DFT results

TASK predicts that C_O with added H near the a-Al2O3/a-InGaZnO4 interface (z = 1.2 Å into amorphous InGaZnO4, with z = 0 at interface 1) (remark: one site in one model; one charge is only metastable; the glass itself may hold the carrier; the passivant doesn't stay bonded at the defect; includes a wider rearrangement of the stack; an unsure charge correction; its depth differs with its charge; the same calculation in HSE06 missed its lab check) has a thermodynamic charge-state transition energy (+6/+5) measured from the valence band top of amorphous InGaZnO4 of -0.24 eV.

TASK predicts that C on O's site with added H near the interface of amorphous SiO2 on amorphous InGaZnO4 (model 2) (z = 6.6 Å into amorphous InGaZnO4, with z = 0 at interface 1) (remark: one site in one model; one charge is only metastable; a nearby site is lower; a lower state of another sort isn't counted; includes a wider rearrangement of the stack; its depth differs with its charge; the same calculation in HSE06 missed its lab check) has a thermodynamic charge-state transition energy (+3/+2) measured from the valence band top of amorphous InGaZnO4 of -1.06 eV.